Relaxed structures from a DFT study of these cases:
- Mg in place of one Ni atom 0.1 Å below the Ni/Si-terminated NiSi(010) surface; axes b < a < c
- Mg in place of one Ni atom 3.3 Å below the Ni/Si-terminated NiSi(010) surface; axes b < a < c
- Mg in place of one Ni atom 5.0 Å below the Ni/Si-terminated NiSi(010) surface; axes b < a < c

They can include metastable forms, forms that only their symmetry keeps from distorting, and reference structures, such as a clean host or a free molecule. Many lattices were held, and may come from another functional. Learned potentials proposed many of the starting structures, and made any amorphous part.

A slab (1 Mg, 27 Ni and 28 Si atoms), relaxed in rev-vdW-DF2 with the first 16 atoms held:
56
Lattice="7.6088 0 0 -0.6272 7.5829 0 0 0 23.6" pbc="T T F"
Ni 6.301 1.15 5.5
Ni 0.941 2.583 5.5
Si 3.208 2.787 5.5
Si 6.317 3.427 5.5
Ni 2.183 4.942 5.5
Ni 4.431 6.374 5.5
Si 6.699 6.578 5.5
Si 2.199 7.218 5.5
Si 4.782 0.365 7.181
Si 0.283 1.005 7.181
Ni 2.55 1.209 7.181
Ni 4.799 2.641 7.181
Si 0.664 4.156 7.181
Si 3.774 4.796 7.181
Ni 6.041 5 7.181
Ni 0.681 6.433 7.181
Si 3.193 2.789 8.838
Si 6.321 3.414 8.837
Si 6.688 6.585 8.839
Si 2.205 7.211 8.841
Ni 6.29 1.139 8.867
Ni 0.928 2.57 8.877
Ni 2.174 4.933 8.866
Ni 4.422 6.367 8.881
Si 4.77 0.375 10.535
Si 0.277 0.986 10.538
Ni 2.556 1.211 10.527
Ni 4.798 2.642 10.521
Si 0.647 4.164 10.522
Si 3.77 4.767 10.525
Ni 6.046 4.998 10.518
Ni 0.681 6.444 10.516
Ni 6.303 1.141 12.238
Ni 0.945 2.57 12.17
Si 3.215 2.787 12.227
Si 6.303 3.392 12.185
Ni 2.167 4.938 12.179
Ni 4.423 6.36 12.156
Si 6.706 6.591 12.209
Si 2.204 7.215 12.213
Si 0.619 4.159 13.832
Ni 6.009 4.991 13.763
Si 4.831 0.367 13.864
Si 0.318 0.989 13.882
Ni 2.598 1.192 13.903
Si 3.733 4.831 13.892
Ni 0.667 6.457 13.904
Ni 4.777 2.674 13.951
Ni 0.867 2.537 15.397
Ni 2.042 4.944 15.441
Ni 4.518 6.359 15.431
Si 3.119 2.913 15.523
Si 2.382 7.186 15.536
Si 6.428 3.591 15.604
Si 6.85 6.036 15.739
Mg 6.292 0.984 16.168

A slab (1 Mg, 27 Ni and 28 Si atoms), relaxed in rev-vdW-DF2 with the first 16 atoms held:
56
Lattice="7.6088 0 0 -0.6272 7.5829 0 0 0 23.6" pbc="T T F"
Ni 6.301 1.15 5.5
Ni 0.941 2.583 5.5
Si 3.208 2.787 5.5
Si 6.317 3.427 5.5
Ni 2.183 4.942 5.5
Ni 4.431 6.374 5.5
Si 6.699 6.578 5.5
Si 2.199 7.218 5.5
Si 4.782 0.365 7.181
Si 0.283 1.005 7.181
Ni 2.55 1.209 7.181
Ni 4.799 2.641 7.181
Si 0.664 4.156 7.181
Si 3.774 4.796 7.181
Ni 6.041 5 7.181
Ni 0.681 6.433 7.181
Si 3.203 2.787 8.846
Si 6.317 3.41 8.836
Si 6.689 6.587 8.836
Si 2.21 7.202 8.831
Ni 6.287 1.14 8.874
Ni 0.93 2.567 8.87
Ni 2.177 4.93 8.868
Ni 4.423 6.368 8.876
Si 4.778 0.378 10.549
Si 0.258 0.97 10.544
Ni 2.539 1.192 10.503
Ni 4.806 2.651 10.548
Si 0.636 4.158 10.508
Si 3.791 4.793 10.521
Ni 6.056 5.007 10.508
Ni 0.68 6.441 10.519
Ni 0.917 2.545 12.149
Si 3.14 2.789 12.134
Si 6.346 3.434 12.215
Ni 2.172 4.962 12.154
Ni 4.426 6.379 12.184
Si 6.697 6.552 12.233
Si 2.17 7.237 12.235
Ni 6.333 1.126 12.275
Ni 4.75 2.629 13.673
Si 0.686 4.162 13.768
Si 3.811 4.729 13.814
Si 4.784 0.39 13.868
Ni 2.543 1.252 13.893
Ni 6.098 4.963 13.924
Ni 0.661 6.455 13.908
Si 0.284 1.069 14.064
Ni 4.325 6.307 15.33
Ni 2.201 4.954 15.425
Ni 1.055 2.728 15.458
Si 3.367 2.886 15.546
Si 6.471 6.747 15.491
Si 2.281 7.245 15.534
Mg 6.082 2.374 15.863
Si 0.022 4.746 16.128

A slab (1 Mg, 27 Ni and 28 Si atoms), relaxed in rev-vdW-DF2 with the first 16 atoms held:
56
Lattice="7.6088 0 0 -0.6272 7.5829 0 0 0 23.6" pbc="T T F"
Ni 6.301 1.15 5.5
Ni 0.941 2.583 5.5
Si 3.208 2.787 5.5
Si 6.317 3.427 5.5
Ni 2.183 4.942 5.5
Ni 4.431 6.374 5.5
Si 6.699 6.578 5.5
Si 2.199 7.218 5.5
Si 4.782 0.365 7.181
Si 0.283 1.005 7.181
Ni 2.55 1.209 7.181
Ni 4.799 2.641 7.181
Si 0.664 4.156 7.181
Si 3.774 4.796 7.181
Ni 6.041 5 7.181
Ni 0.681 6.433 7.181
Si 3.189 2.782 8.839
Si 6.325 3.406 8.824
Si 6.691 6.585 8.837
Si 2.207 7.218 8.85
Ni 6.291 1.135 8.868
Ni 0.931 2.562 8.885
Ni 2.174 4.939 8.863
Ni 4.423 6.366 8.869
Si 4.779 0.37 10.538
Si 0.28 0.976 10.539
Ni 4.798 2.641 10.502
Si 0.633 4.181 10.502
Si 3.772 4.774 10.52
Ni 6.043 4.999 10.48
Ni 0.687 6.452 10.521
Ni 2.561 1.194 10.563
Ni 0.938 2.588 12.13
Ni 4.431 6.354 12.149
Ni 6.327 1.131 12.229
Si 3.197 2.751 12.213
Si 6.336 3.419 12.166
Ni 2.164 4.94 12.152
Si 6.667 6.541 12.198
Si 2.162 7.263 12.323
Si 4.593 0.453 13.781
Si 0.569 0.964 13.76
Ni 4.8 2.702 13.828
Si 3.8 4.817 13.77
Ni 0.653 6.337 13.787
Si 0.739 4.089 13.91
Ni 6.094 4.931 13.885
Ni 6.328 1.052 15.102
Ni 4.454 6.424 15.311
Ni 0.978 2.439 15.418
Ni 2.338 4.829 15.436
Si 3.188 2.668 15.457
Si 6.451 3.249 15.516
Si 6.737 6.663 15.499
Mg 1.969 7.527 15.736
Si 4.611 4.508 16.414

A slab (1 Mg, 27 Ni and 28 Si atoms), relaxed in rev-vdW-DF2 with the first 16 atoms held:
56
Lattice="7.6088 0 0 -0.6272 7.5829 0 0 0 23.6" pbc="T T F"
Ni 6.301 1.15 5.5
Ni 0.941 2.583 5.5
Si 3.208 2.787 5.5
Si 6.317 3.427 5.5
Ni 2.183 4.942 5.5
Ni 4.431 6.374 5.5
Si 6.699 6.578 5.5
Si 2.199 7.218 5.5
Si 4.782 0.365 7.181
Si 0.283 1.005 7.181
Ni 2.55 1.209 7.181
Ni 4.799 2.641 7.181
Si 0.664 4.156 7.181
Si 3.774 4.796 7.181
Ni 6.041 5 7.181
Ni 0.681 6.433 7.181
Si 3.195 2.782 8.847
Si 6.324 3.402 8.824
Si 6.688 6.596 8.825
Si 2.206 7.216 8.844
Ni 6.29 1.138 8.873
Ni 0.934 2.564 8.874
Ni 2.176 4.937 8.86
Ni 4.417 6.368 8.876
Si 4.781 0.379 10.534
Si 0.295 0.976 10.527
Ni 4.795 2.651 10.521
Si 0.65 4.168 10.501
Si 3.759 4.771 10.536
Ni 6.039 5.011 10.454
Ni 0.684 6.439 10.503
Ni 2.557 1.192 10.565
Si 6.397 3.456 12.122
Ni 6.354 1.132 12.187
Ni 0.943 2.581 12.175
Si 3.182 2.743 12.228
Ni 2.143 4.925 12.181
Ni 4.403 6.366 12.156
Si 6.663 6.536 12.186
Si 2.109 7.219 12.297
Si 4.549 0.562 13.661
Ni 4.899 2.754 13.661
Si 0.511 0.973 13.801
Si 3.799 4.769 13.794
Ni 6.078 4.966 13.872
Ni 0.611 6.319 13.875
Si 0.781 4.057 14.016
Ni 6.235 1.129 15.088
Ni 4.221 6.613 15.286
Si 2.014 7.414 15.266
Si 6.519 6.712 15.439
Ni 0.825 2.41 15.491
Si 6.325 3.304 15.511
Ni 2.355 4.975 15.467
Mg 3.392 2.429 15.685
Si 4.715 4.807 16.427

A slab (1 Mg, 27 Ni and 28 Si atoms), relaxed in rev-vdW-DF2 with the first 16 atoms held:
56
Lattice="7.6088 0 0 -0.6272 7.5829 0 0 0 23.6" pbc="T T F"
Ni 6.301 1.15 5.5
Ni 0.941 2.583 5.5
Si 3.208 2.787 5.5
Si 6.317 3.427 5.5
Ni 2.183 4.942 5.5
Ni 4.431 6.374 5.5
Si 6.699 6.578 5.5
Si 2.199 7.218 5.5
Si 4.782 0.365 7.181
Si 0.283 1.005 7.181
Ni 2.55 1.209 7.181
Ni 4.799 2.641 7.181
Si 0.664 4.156 7.181
Si 3.774 4.796 7.181
Ni 6.041 5 7.181
Ni 0.681 6.433 7.181
Ni 6.272 1.143 8.829
Si 6.326 3.43 8.841
Si 6.69 6.563 8.833
Si 2.217 7.215 8.847
Ni 0.926 2.584 8.934
Si 3.184 2.783 8.85
Ni 2.177 4.939 8.868
Ni 4.42 6.359 8.873
Si 0.241 0.897 10.432
Ni 4.825 2.629 10.481
Si 0.618 4.229 10.526
Ni 6.027 5.037 10.531
Ni 0.71 6.457 10.546
Si 4.793 0.352 10.551
Ni 2.574 1.189 10.565
Si 3.76 4.78 10.55
Ni 6.342 1.142 12.249
Si 6.172 3.461 12.235
Ni 4.444 6.369 12.227
Mg 0.99 2.413 12.345
Si 3.433 2.789 12.264
Ni 2.184 4.89 12.251
Si 6.731 6.599 12.265
Si 2.224 7.202 12.266
Ni 6.045 5.021 13.933
Si 4.854 0.338 13.966
Ni 2.616 1.156 13.977
Ni 4.823 2.63 14.035
Si 3.779 4.819 13.967
Ni 0.71 6.5 13.985
Si 0.665 4.325 14.083
Si 0.19 0.848 14.174
Ni 0.944 2.57 15.398
Si 3.171 2.845 15.602
Si 6.426 3.393 15.585
Ni 2.223 4.938 15.596
Ni 4.43 6.334 15.558
Ni 6.209 1.097 15.662
Si 2.327 7.204 15.665
Si 6.692 6.543 15.779

A slab (1 Mg, 27 Ni and 28 Si atoms), relaxed in rev-vdW-DF2 with the first 16 atoms held:
56
Lattice="7.6088 0 0 -0.6272 7.5829 0 0 0 23.6" pbc="T T F"
Ni 6.301 1.15 5.5
Ni 0.941 2.583 5.5
Si 3.208 2.787 5.5
Si 6.317 3.427 5.5
Ni 2.183 4.942 5.5
Ni 4.431 6.374 5.5
Si 6.699 6.578 5.5
Si 2.199 7.218 5.5
Si 4.782 0.365 7.181
Si 0.283 1.005 7.181
Ni 2.55 1.209 7.181
Ni 4.799 2.641 7.181
Si 0.664 4.156 7.181
Si 3.774 4.796 7.181
Ni 6.041 5 7.181
Ni 0.681 6.433 7.181
Si 3.216 2.887 8.744
Ni 6.261 1.156 8.83
Si 2.236 7.128 8.786
Ni 0.895 2.594 8.902
Si 6.287 3.437 8.874
Ni 2.14 4.914 8.907
Ni 4.443 6.332 8.888
Si 6.704 6.575 8.867
Si 4.901 0.319 10.585
Si 0.04 0.987 10.595
Mg 2.483 1.349 10.613
Ni 4.742 2.637 10.587
Si 0.623 4.167 10.589
Si 3.749 4.764 10.586
Ni 6.03 4.994 10.588
Ni 0.674 6.49 10.584
Ni 0.896 2.602 12.273
Si 6.272 3.438 12.309
Ni 2.145 4.9 12.272
Ni 4.437 6.335 12.283
Si 6.698 6.57 12.304
Ni 6.248 1.161 12.356
Si 2.226 7.099 12.386
Si 3.26 2.904 12.458
Ni 2.549 1.194 13.901
Si 4.774 0.37 14.018
Si 0.287 1.003 13.984
Si 0.651 4.155 13.991
Si 3.77 4.842 14.031
Ni 6.043 4.996 14.006
Ni 0.639 6.424 14.011
Ni 4.812 2.667 14.085
Ni 0.924 2.542 15.536
Ni 6.296 1.131 15.553
Ni 2.137 4.916 15.558
Ni 4.385 6.378 15.586
Si 2.229 7.213 15.629
Si 3.151 2.838 15.654
Si 6.428 3.419 15.675
Si 6.647 6.643 15.662
